Computed values

compound & symmetry & system & theory & DOS within ~0.2 eV of E$_F$ [states/eV per atom] & mean Fermi speed [10⁵ m/s] & spin polarisation near the Fermi level [%] & maximum atom-resolved spin moment [Bohr magnetons] & MAE (positive for easy axis) [meV atom⁻¹] & MCA energy density (+ easy axis, − easy plane) [MJ/m³] \\
\hline
TiCoPtAl & #216 & uniaxially strained by -1.2% along [001] & PBEsol & 0.798 & 2.217 & -10.43 & 1.214 & 0.044 & 0.517 \\